First-principles data

* single In atom adsorbed at a close-packed step of Ni(100): RPBE distance to the nearest Ni atom (at the step's foot) 2.66 Å, Bader charge (at the step's foot) 0.37 e, magnitude of its Hirshfeld spin moment (at the step's foot) 0.08 μB